DFT results

With r²SCAN+rVV10, we obtain for Al12 Ni1 Pt1 (space group #2) an electronic density of states near the Fermi level (within about 0.4 eV) of 0.326 states/eV per atom.
Calculations on Nb10 Ta1 (space group #12) (at a pressure of 10 GPa) with AM05 yield an electronic density of states near the Fermi level (within about 0.4 eV) of 1.337 states/eV per atom.
With BLYP, we obtain for Cs3 O8 W1 (space group #121) an electronic density of states near the Fermi level (within about 0.4 eV) of 0.400 states/eV per atom.
With DFT-HSE06, we obtain for La3 O7 Pd2 (space group #139) an electronic density of states near the Fermi level (within about 0.4 eV) of 0.104 states/eV per atom.
Calculations on P1 Se3 Sn2 Te1 (space group #5) with DFT-r2SCAN yield an electronic density of states near the Fermi level (within about 0.4 eV) of 0.332 states/eV per atom.
Calculations on C18H10F2N2O4 (space group #2) with DFT (LDA) yield an electronic density of states near the Fermi level (within about 0.4 eV) of 0.080 states/eV per atom.
With AM05, we obtain for Ta5TiSi8 (space group Amm2) an electronic density of states near the Fermi level (within about 0.4 eV) of 0.428 states/eV per atom.
Calculations on Co2 Fe1 Ni2 Pt1 (space group #8) with DFT-PBEsol yield an electronic density of states near the Fermi level (within about 0.4 eV) of 1.053 states/eV per atom, a near-EF spin polarization of -45.35 % and a largest atomic spin magnetic moment of 2.737 μ_B.
With WC, we obtain for Na1 O4 Ti2 (space group #227) an electronic density of states near the Fermi level (within about 0.4 eV) of 0.340 states/eV per atom and a relative energy vs. the Pnma polymorph of 28.62 meV atom⁻¹.
With DFT-PBEsol, we obtain for CsRbCu2SbP (space group P-3m1) an electronic density of states near the Fermi level (within about 0.4 eV) of 0.660 states/eV per atom.
Calculations on Al10 Ti1 W1 (space group #149) with AM05 yield an electronic density of states near the Fermi level (within about 0.4 eV) of 0.505 states/eV per atom and a largest atomic spin magnetic moment of 0.000 μ_B.
With r²SCAN-L, we obtain for ordered Hf0.5Ti0.5As0.5Sb0.5 (space group #186) an electronic density of states near the Fermi level (within about 0.4 eV) of 0.695 states/eV per atom.
Calculations on Al4 Cu1 Ir3 (space group #139) (I4/mmm-type order, 50% pairs of dissimilar atoms) with DFT-PBEsol yield an electronic density of states near the Fermi level (within about 0.4 eV) of 0.255 states/eV per atom, a G_Hill of 100.1 GPa, a VRH Young's modulus of 259.7 GPa, a max. Γ phonon freq. (computed cell) of 428.2 cm-1, an E − E(P4/mmm ordering) of 1.012 meV atom⁻¹ and a Poisson's ratio (Hill) of 0.298.
Calculations on As1 La4 Se7 (space group #115) (fixed La4AsTe7 cell) with DFT-HSE06 yield an electronic density of states near the Fermi level (within about 0.4 eV) of 0.174 states/eV per atom.
With DFT-HSE06, we obtain for Hf2 Si4 Ta3 (space group #14) an electronic density of states near the Fermi level (within about 0.4 eV) of 0.273 states/eV per atom.
With DFT-PBEsol, we obtain for Al12 Co3 Ni1 Ta8 (space group #166) (at a pressure of 2.5 GPa) an electronic density of states near the Fermi level (within about 0.4 eV) of 0.728 states/eV per atom.